Compound; Case; Functional; Remark; ⁶⁷Zn NMR quadrupolar coupling parameter C_Q [MHz]
amorphous InGaZnO4 cooled from the melt at 3 K/ps; Zn atom (bonded to 4 O at 1.89 to 2.15 Å), sample 2, generated by quenching, no defect introduced; HSE06 on r2SCAN geometries; "such values missed their lab check; a learned potential made the glass"; -33.2